Q: What does harmonic transition-state theory on rev-vdW-DF2 give for HCOOH* dissociation into HCO* and OH* on Ru(0001) with 2.0 preadsorbed CH$_{2}$CHCHCH$_{2}$ per nm² (A = 1.02 nm²) (remark: this method missed its lab check on clean surfaces' barriers; an adsorbed state may be short-lived)?
A: The log10 k$_{b}$ (s⁻¹ per site, unit coverages) at 300 °C is 4.7.